r2SCAN+U gives cubic NiZrF₆ in Fm3̄m a largest spin magnetic moment in an atom-centered sphere of 1.77 μ_B. r2SCAN+U gives tetragonal Ba₂CrSnO₆ in I4/mmm a largest spin magnetic moment in an atom-centered sphere of 1.72 μ_B. r2SCAN predicts that trigonal TlCrSeO₆ in P312 has a largest spin magnetic moment in an atom-centered sphere of 2.24 μ_B. r2SCAN+U gives monoclinic Ca₂YWO₆ in C2/m a largest spin magnetic moment in an atom-centered sphere of 0.43 μ_B. r2SCAN+U gives rhombohedral GeV(BO₃)₂ in R3̄ a largest spin magnetic moment in an atom-centered sphere of 2.32 μ_B. r2SCAN+U gives GdMn2O5 in Pbam a largest spin magnetic moment in an atom-centered sphere of 6.88 μ_B and a ΔE (lowest non-altermagnetic order minus lowest altermagnetic order) of -3.0 meV per magnetic atom. r2SCAN predicts that tetragonal Ba₂Fe₂OS₂F₂ in I4/mmm has a largest spin magnetic moment in an atom-centered sphere of 3.26 μ_B and a ΔE (lowest non-altermagnetic order minus lowest altermagnetic order) of -49 meV per magnetic atom. r2SCAN+U predicts that orthorhombic Sr₄CoHfO₈ in Cmmm has a largest spin magnetic moment in an atom-centered sphere of 1.00 μ_B. r2SCAN predicts that triclinic NiCoSe₆ in P1̄ has a largest spin magnetic moment in an atom-centered sphere of 0.73 μ_B. r2SCAN+U predicts that monoclinic TlNiCo₃O₈ in C2/m has a largest spin magnetic moment in an atom-centered sphere of 1.08 μ_B. r2SCAN+rVV10 predicts that rhombohedral Na₃YbCl₆ in R3 has a largest spin magnetic moment in an atom-centered sphere of 0.89 μ_B. r2SCAN+U gives orthorhombic CsNpWO₆ in Imma a largest spin magnetic moment in an atom-centered sphere of 1.82 μ_B and a ΔE (lowest non-altermagnetic order minus lowest altermagnetic order) of -2.1 meV per magnetic atom. r2SCAN gives orthorhombic NaCeMnS₃ in Pnma a largest spin magnetic moment in an atom-centered sphere of 3.97 μ_B and a ΔE (lowest non-altermagnetic order minus lowest altermagnetic order) of -35 meV per magnetic atom. r2SCAN predicts that Ni2Rh9Pt in P4/mmm has a largest spin magnetic moment in an atom-centered sphere of 1.04 μ_B. r2SCAN+rVV10 predicts that NaAuUTe3 in Cmcm has a largest spin magnetic moment in an atom-centered sphere of 2.22 μ_B and a ΔE (lowest non-altermagnetic order minus lowest altermagnetic order) of -13 meV per magnetic atom. r2SCAN gives MgCo2IrC in P4/mmm a largest spin magnetic moment in an atom-centered sphere of 1.40 μ_B and a ΔE (lowest non-altermagnetic order minus lowest altermagnetic order) of -192 meV per magnetic atom.